First-principles data

In3Ir2Sr3 [Cmcm]
functional: r2SCAN
remark: metallic, and in good metals electrons carry most of the heat
B/G ratio: 2.83
longitudinal wave speed c_L: 3.18 km s⁻¹
transverse speed of sound: 1.56 km s⁻¹
mean sound velocity v_m: 1.75 km s⁻¹
Θ_D: 173 K
amorphous limit of the lattice thermal conductivity: 0.39 W m-1 K-1

CeCoCd [Cmcm]
functional: r2SCAN
ε_2^inter(0.5 eV): 31
ε_2^inter(0.75 eV): 39
ε_2^inter(1 eV): 41
ε_2^inter(1.25 eV): 41
ε_2^inter(1.5 eV): 39
ε_2^inter(2 eV): 31